When F2NbS2(2-12) surface [P-1, #2] (2 F (out of SF2) termination above S (out of Nb2S2), SF2, Nb2S (out of Nb2S2), S (out of SF2) and SF2) is calculated with r²SCAN+rVV10, the surface energy σ is 0.33 J/m².

When BaCuO7Te2(010) surface [Ama2, #40] (Ba termination above 2 O) is calculated with r2SCAN meta-GGA, the surface energy σ is 0.54 J/m².

When CsCl-type PtSc(111) surface (a half-occupied layer of Pt termination above Sc) is calculated with r2SCAN meta-GGA, the surface energy σ is 1.46 J/m².

When NiO8P2Sr2(010) surface [P21/c, #14] (Sr termination above O) is calculated with r²SCAN+U, the surface energy σ is 0.66 J/m².

When the (21-30) surface of wurtzite BeO [P63mc] (ending in BeO over BeO) is calculated with r2SCAN meta-GGA, the surface energy σ is 1.63 J/m².

We ran r2SCAN meta-GGA on SSe2Zn3(010) surface [Cc, #9] (Zn2SeS termination above Zn2Se2) and found that its surface energy σ is 0.48 J/m².

When wurtzite-stannite Cu2MnS4Si(010) surface (2 S termination above 2 Cu) is calculated with r2SCAN meta-GGA, the surface energy σ is 0.26 J/m².

We ran r²SCAN+rVV10 on C22H18CuLu2N2O18(01-1) surface [P-1, #2] (H (out of CH) termination above 3 H (out of CH4), C, CH (out of CH4), C (out of CH) and H) and found that its surface energy σ is 0.15 J/m².

When cubic antiperovskite AsCa3N(100) surface (a half-occupied layer of Ca2N termination above CaAs) is calculated with r2SCAN meta-GGA, the surface energy σ is 1.05 J/m².

We ran r2SCAN meta-GGA on the (001) surface of Ru4Si3 [Pnma] (ending in RuSi over RuSi and Ru) and found that its surface energy σ is 2.33 J/m².

When the (01-18) surface of TeSe2 [R-3m] (ending in Se over Te) is calculated with r²SCAN+rVV10, the surface energy σ is 0.27 J/m².

We ran r2SCAN meta-GGA on P2Rh3(100) surface [P-4m2, #115] (a half-occupied layer of RhP termination above Rh2P) and found that its surface energy σ is 1.61 J/m².

We ran r²SCAN+rVV10 on a (010) slab of sodium dipotassium citrate (C6H5K2NaO7) [P-1, #2] (K termination above 2 O) and found that its surface energy σ is 0.37 J/m².

We ran r2SCAN meta-GGA on olivine GeMn2S4(110) surface (a half-occupied layer of Mn termination above 2 S, GeS2, Mn, a half-occupied layer of Mn and Mn) and found that its surface energy σ is 0.61 J/m².

We ran r2SCAN meta-GGA on LaMnSi2(100) surface [Cmcm, #63] (LaMnSi2 termination above LaMnSi2) and found that its surface energy σ is 1.48 J/m².

When Co5Sb5V4(110) surface [I-4, #82] (a half-occupied layer of Sb termination above Co) is calculated with r2SCAN meta-GGA, the surface energy σ is 1.74 J/m².

When As2SSc3(0001) surface [P-3m1, #164] (a half-occupied layer of S termination above Sc) is calculated with r2SCAN meta-GGA, the surface energy σ is 1.30 J/m².

When GaHo3O6(110) surface [Cmc21, #36] (O termination above Ho) is calculated with r2SCAN meta-GGA, the surface energy σ is 1.17 J/m².

We ran r²SCAN+rVV10 on BaBiCu(10-12) surface [P63/mmc, #194] (CuBi termination above 2 Ba) and found that its surface energy σ is 0.72 J/m².

We ran r2SCAN meta-GGA on Ca4Ir(001) surface [I41/amd, #141] (2 Ca termination above Ir) and found that its surface energy σ is 0.54 J/m².

We ran r2SCAN meta-GGA on BCa2HN2(210) surface [Pnma, #62] (N termination above H) and found that its surface energy σ is 0.65 J/m².

We ran r²SCAN+U on the (001) surface of NiVO3 [P-1] (ending in Ni over 3 O) and found that its surface energy σ is 1.16 J/m².

When a (100) slab of potassium perbromate (KBrO4) [Pnma, #62] (O termination above K) is calculated with r2SCAN meta-GGA, the surface energy σ is 0.23 J/m².

When GaLiO6Si2 clinopyroxene(110) surface [C2/c, #15] (O termination above GaO) is calculated with r2SCAN meta-GGA, the surface energy σ is 0.82 J/m².

We ran r2SCAN meta-GGA on PSn3Zr5(10-10) surface [P63/mcm, #193] (Sn termination above Zr) and found that its surface energy σ is 1.58 J/m².

We ran r2SCAN meta-GGA on a (103) slab of scandium(III) sulfide (Sc2S3) [Fddd, #70] (Sc2S3 termination above Sc2S3) and found that its surface energy σ is 0.57 J/m².

We ran r2SCAN meta-GGA on a (001) slab of tin(IV) selenite (Sn(SeO3)2) [P21/c, #14] (SeO termination above O and O) and found that its surface energy σ is 0.62 J/m².

When the (010) surface of Cu5As2 [Ibam] (ending in half a plane of Cu over Cu and As) is calculated with r2SCAN meta-GGA, the surface energy σ is 0.74 J/m².

We ran r2SCAN meta-GGA on the (001) surface of BiIrO4 [P21/c] (ending in O over Bi) and found that its surface energy σ is 0.76 J/m².

When Ca2Ir3Mn(10-11) surface [R-3m, #166] (a half-occupied layer of Ir termination above Ca) is calculated with r2SCAN meta-GGA, the surface energy σ is 1.52 J/m².

When C3Ta2Ti(001) surface [Immm, #71] (a half-occupied layer of TiC termination above TaC) is calculated with r2SCAN meta-GGA, the surface energy σ is 2.67 J/m².

We ran r2SCAN meta-GGA on the (10-10) surface of ReB2-type WB2 [P63/mmc] (ending in WB2 over WB2) and found that its surface energy σ is 3.32 J/m².